bare (110)-oriented molybdenum surface, surface Mo atom (bonded to 10 Mo, and to C of the adsorbate; level with the adsorbate-free surface's top heavy atom; one of 2 alike) beside the adsorbed product of the step GaMe3 → GaMe2* + Me*, 0.89 nm⁻² coverage; RPBE ΔSCF on r2SCAN+rVV10 geometries (remark: its lab check passed, but had no case like this; the product may have lower forms); core-level Mo 3d5/2 binding energy (from the Fermi level, calibrated to one measured line) 227.74 eV; core-level Mo 3d5/2 binding-energy shift (relative to the substrate's own line) -0.16 eV